First-principles data

Compound	Case	Functional	Remark	Effective correlation energy U_eff at charge state 0 [eV]
interstitial hydrogen near the interface between amorphous HfO₂ and the underlying amorphous Al₂O₃	2.7 Å from interface 1 in a-HfO₂, bonded to 1 O for q = +1 and to 2 Hf for q = -1	DFT-r2SCAN	one site in one model; includes a wider rearrangement of the stack; the H stays a proton, with its electrons on the stack's own atoms; its depth differs with its charge; the same calculation in HSE06 missed its lab check	-2.72